Computed values

We ran PBEsol+D3(BJ) on the (010) surface plane of ordered Ga$_{0.2}$Al$_{0.8}$As in #8 (film 8.0 angstroms in thickness) and found that its E$_{vac}$ − E$_{CBM}$ is 4.22 eV.
We ran HSE on the (11-20) surface plane of ordered Cd$_{0.5}$Zn$_{0.5}$O in #160 (film 6.9 angstroms in thickness) and found that its E$_{vac}$ − E$_{CBM}$ is 4.42 eV.
When the (10-10) surface plane of wurtzite cadmium monoxide in #186 (film 9.3 angstroms in thickness) is calculated with r²SCAN, the E$_{vac}$ − E$_{CBM}$ is 5.13 eV.
When the (100) surface plane of InGa$_{2}$Sb$_{3}$ in #119 (film 8.9 angstroms in thickness) is calculated with HSE, the E$_{vac}$ − E$_{CBM}$ is 3.74 eV.